Simulation summary

crystal & symmetry & system & theory & near-Fermi-level density of states (DOS, window half-width ≈ 0.4 eV) [states/eV per atom] \\
\hline
AlIn$_{5}$ & Cmmm & neutral interstitial H (H$_{\mathrm{i}}$), 36-atom cell & rev-vdW-DF2 & 0.442 \\